Computed values

Crystal, Symmetry, Theory, Result
β-Be(OH)2, -, DFT (r2SCAN), effective mass of electrons 0.54 m0
Ni6Zn2CN, "P4/mmm, No. 123", DFT (r2SCAN), shortest Ni–C distance 1.85 angstrom; shortest Ni–N distance 1.86 angstrom; shortest Ni–Zn distance 2.63 angstrom
Sr4AuN2, "Cmcm, No. 63", r2SCAN+rVV10, L* 65; redness (a*) 3; color parameter b* 2; CIELAB chroma C* 4
Mg6InSn2, "Immm, No. 71", DFT (r2SCAN), E_f -0.09 eV/atom